DFT results

Within LDA, gallium antimonate (P3_121, no. 152) (remark: doubtful) is found to have a hole effective mass (harmonic mean over directions) of 6.350 m_0.

Within PBEsol, lithium aluminum oxide (P4_12_12, no. 92) (-0.5% biaxial strain parallel to (001)) is found to have a hole effective mass (harmonic mean over directions) of 2.485 m_0, a strain energy of 0.332 meV/atom and a mean in-plane normal stress in the tension-positive convention of -0.737 GPa.

Within PBEsol, lead sesquioxide (P2_1/c, no. 14) (+3.6% uniaxial deformation along [100]) is found to have a hole effective mass (harmonic mean over directions) of 2.234 m_0, a strain energy of 6.355 meV/atom and a uniaxial stress (+ tensile, − compressive) of 3.736 GPa.

Within PBE, strontium germanate (R32, no. 155) (under an applied pressure of 5 GPa) is found to have a hole effective mass (harmonic mean over directions) of 2.259 m_0.

Within PBEsol, PZT 50/50 (Pmm2, no. 25) (+0.75% uniaxial deformation along [100]) (remark: doubtful) is found to have a hole effective mass (harmonic mean over directions) of 0.518 m_0.

Within r2SCAN, wurtzite gallium phosphide (+1.5% biaxial strain parallel to (0001)) is found to have a hole effective mass (harmonic mean over directions) of 0.285 m_0, a strain energy of 5.865 meV/atom and a mean in-plane normal stress in the tension-positive convention of 3.010 GPa. Experiment gives unstrained GaP (F-43m) a hole mass of 0.5 m_e (mean value).

α-gallium(III) oxide (R-3c, no. 167) (+0.5% biaxial strain parallel to (0001)) was studied in PBE, where its hole effective mass (harmonic mean over directions) equals 1.465 m_0, its strain energy equals 0.576 meV/atom and its mean in-plane normal stress in the tension-positive convention equals 2.107 GPa.

Within LDA, Ge2SSe (P2_1/m, no. 11) is found to have a hole effective mass (harmonic mean over directions) of 0.469 m_0.